Computed values

Q: What does r2SCAN give for the (100) facet of B<sub>5</sub>N<sub>4</sub>P (space group I-4) (6.0 Å film)?
A: The EA is 3.93 eV.

Task: estimate the r2SCAN result for the (010) facet of Bi<sub>4</sub>Ga<sub>4</sub>CdS (space group R3m) (4.4 Å film).
Answer: EA 3.62 eV

Q: What does HSE06 give for the (010) facet of ZnCd<sub>2</sub>SeTe<sub>2</sub> (space group Cmc2<sub>1</sub>) (11.4 Å film)?
A: The EA is 3.77 eV.

Q: What does r2SCAN+D4 give for the (100) facet of AuFrSe (space group Cmcm) (7.3 Å film)?
A: The EA is 2.04 eV.

Task: estimate the SCAN+rVV10 result for the (100) facet of HgS (space group Pmmn) (8.4 Å film).
Answer: EA 4.98 eV

Task: estimate the HSE12 result for the (001) facet of Ag<sub>2</sub>BaGeS<sub>4</sub> (space group I222) (4.0 Å film).
Answer: EA 2.96 eV

Task: estimate the r2SCAN+rVV10 result for the (11-20) facet of PbGaIO<sub>6</sub> (space group P312) (10.3 Å film).
Answer: EA 5.03 eV

Task: estimate the HSE06@PBE result for the (010) facet of scotlandite (PbSO<sub>3</sub>) (8.0 Å film).
Answer: EA 3.14 eV

Q: What does HSE06 give for Se<sub>Br</sub> in a sheet of LaBrI<sub>2</sub> (1 in 8)?
A: The EA is 5.25 eV.

Q: What does r2SCAN give for the (11-20) facet of AlIn<sub>3</sub>Sb<sub>4</sub> (space group P3m1) (11.3 Å film)?
A: The EA is 3.78 eV.

Q: What does rVV10 give for an isolated sheet of ScLiI<sub>4</sub> (space group C2/m) (1 layer)?
A: The EA is 4.71 eV.

Q: What does HSE06 give for the (110) facet of Hg<sub>2</sub>SeTe (space group I-42d) (9.0 Å film)?
A: The EA is 4.25 eV.

Q: What does HSE06 give for the (101) surface of ScAgTe2 (space group P-421m) (15.1 Å film)?
A: The EA is 4.08 eV.

Task: estimate the r2SCAN result for the (11-20) facet of Bi<sub>2</sub>Rb<sub>3</sub>Cs<sub>3</sub> (space group P3m1) (6.4 Å film).
Answer: EA 1.61 eV

Q: What does r2SCAN give for the (010) surface of Ga2SeTe2 (space group Cc) (14.0 Å film)?
A: The EA is 4.25 eV.

Task: estimate the LDA result for the (010) surface of Sc2S2Te (space group Immm) (5.1 Å film).
Answer: EA 4.26 eV